When the (001) surface of AgFe(SO4)2 (C2/m) (ending in half a plane of Ag over O, from the bulk band edges) is calculated with DFT-HSE06, the IP is 6.85 eV.

We ran DFT-r2SCAN on the brownmillerite Sr2In2O5 (110) surface (Ima2, no. 46) (outermost layer half a layer of In, subsurface O, from the bulk band edges) and found that its IP is 3.89 eV.

When the BaGaSbO5 (10-2) surface (C2/c, no. 15) (outermost layer 2 O, subsurface BaGaSbO, from the bulk band edges) is calculated with DFT-r2SCAN, the IP is 6.12 eV.

When the ZnIn2TeSe3 (001) surface (P1, no. 1) (outermost layer half a layer of In, subsurface 2 Se, from the bulk band edges) is calculated with r2SCAN+rVV10, the IP is 5.79 eV.

We ran DFT-HSE06 on the Cu2HgSiTe2Se2 (001) surface (C2, no. 5) (outermost layer half a layer of Hg, subsurface Te, from the bulk band edges) and found that its IP is 5.00 eV.

When the triclinic CaGe2O5 (100) surface (outermost layer O, subsurface Ca, from the bulk band edges) is calculated with DFT-r2SCAN, the IP is 7.70 eV.

We ran DFT-HSE06 on the CaBe2As2 (0001) surface (P-3m1, no. 164) (outermost layer Be, subsurface As, from the bulk band edges) and found that its IP is 4.84 eV.

When the SrMgCo2F8 (011) surface (P2/m, no. 10) (outermost layer half a layer of MgF2, subsurface F, from the bulk band edges) is calculated with DFT-HSE06, the IP is 7.32 eV.